Calculated properties

3C-silicon carbide (F-43m, #216), point defect Zn_Si, 3C polytype, charge 0, spin 1, about C3v symmetry, nucleus: Si with 4 C at 1.84 to 1.90 Å, 3.74 Å from the atom with the most spin, mean of 3 alike by PBEsol on HSE06 geometries (remark: the isotropic part lacks core polarization) => isotropic hyperfine interaction with the ²⁹Si nucleus -1.10 MHz, b(²⁹Si) (A∥ = a + 2b) -0.75 MHz
c-silicon, Au_Si–Ga_Si center, charge 0, spin 1, about C3v symmetry, nucleus: Si with 4 Si at 2.36 to 2.37 Å, 5.82 Å from the atom with the most spin, mean of 3 alike by DD-PBE0 on HSE06 geometries (remark: the ground state is unsure; the isotropic part lacks core polarization) => isotropic hyperfine interaction with the ²⁹Si nucleus -5.26 MHz, b(²⁹Si) (A∥ = a + 2b) -1.42 MHz